{"compound": "Gd2ReO5", "space_group": "P4/n", "system": "neutral Gd vacancy, Gd-rich", "method": "r2SCAN", "formation enthalpy [eV]": 10.70}
{"compound": "antifluorite dimagnesium silicide", "system": "neutral vacancy on the magnesium sublattice (V_Mg), in the magnesium-rich limit", "method": "r2SCAN", "formation enthalpy [eV]": 1.73}
{"compound": "Y2Mo3Si4", "space_group": "P21/c", "system": "neutral Mo vacancy, site 4e at 0.25 0.66 0.25, Mo-rich", "method": "r2SCAN", "formation enthalpy [eV]": 2.58}
{"compound": "calcium monoaluminate (CaAl2O4)", "space_group": "#11", "system": "neutral vacancy on the calcium sublattice (V_Ca), in the calcium-rich limit", "method": "r2SCAN", "formation enthalpy [eV]": 9.82}
{"compound": "MoFe4Al3", "space_group": "#123", "system": "neutral vacancy on the molybdenum sublattice (V_Mo), in the molybdenum-rich limit", "method": "r2SCAN", "remark": "ends as Fe on Mo's site beside a vacancy of Fe", "formation enthalpy [eV]": 1.28}
{"compound": "MgAl2Si2", "space_group": "#164", "system": "neutral vacancy on the aluminum sublattice (V_Al), in the aluminum-rich limit", "method": "r2SCAN", "formation enthalpy [eV]": 1.63}
{"compound": "srebrodolskite (dicalcium ferrite)", "system": "neutral vacancy on the calcium sublattice (V_Ca), in the calcium-rich limit", "method": "r²SCAN+U", "formation enthalpy [eV]": 7.56}
{"compound": "tetragonal dichromium boride", "system": "neutral vacancy on the chromium sublattice (V_Cr), in the chromium-rich limit", "method": "r2SCAN", "formation enthalpy [eV]": 2.96}
{"compound": "MnV2TeO7", "space_group": "#2", "system": "neutral vacancy on the oxygen sublattice (v_O), under O-rich conditions, 2i site with fractional coordinates 0.29, 0.73, 0.94", "method": "r²SCAN+U", "formation enthalpy [eV]": 3.22}
{"compound": "L10 FeNi", "space_group": "#123", "system": "neutral vacancy on the nickel sublattice (V_Ni), in the nickel-rich limit", "method": "r2SCAN", "formation enthalpy [eV]": 2.04}
{"compound": "chalcopyrite CaGeN2", "system": "neutral vacancy on the germanium sublattice (V_Ge), in the germanium-rich limit", "method": "r2SCAN", "formation enthalpy [eV]": 5.86}
{"compound": "Hf6NiSb2", "space_group": "#189", "system": "neutral vacancy on the hafnium sublattice (V_Hf), Wyckoff 3f, x = 0.4, y = 0, z = 0, hafnium-rich growth conditions", "method": "r2SCAN", "formation enthalpy [eV]": 2.65}
{"compound": "GdTa7O19", "space_group": "#188", "system": "neutral vacancy on the oxygen sublattice (V_O), Wyck. 4h, x/a = 1/3, y/b = 2/3, z/c = 0.17, O-rich chemical potentials", "method": "r2SCAN", "formation enthalpy [eV]": 4.70}
{"compound": "Hf2Mn3Fe", "space_group": "#166", "system": "neutral vacancy on the manganese sublattice (V_Mn), in the manganese-rich limit", "method": "r2SCAN", "formation enthalpy [eV]": 2.48}
{"compound": "Ru9Zn7Sb8", "space_group": "#225", "system": "neutral vacancy on the ruthenium sublattice (V_Ru), 32f (0.38, 0.38, 0.38), under ruthenium-rich growth conditions", "method": "r2SCAN", "formation enthalpy [eV]": 0.20}
{"compound": "olivine-type calcium thiosilicate", "system": "neutral vacancy on the silicon sublattice (V_Si), in the silicon-rich limit", "method": "r2SCAN", "formation enthalpy [eV]": 5.37}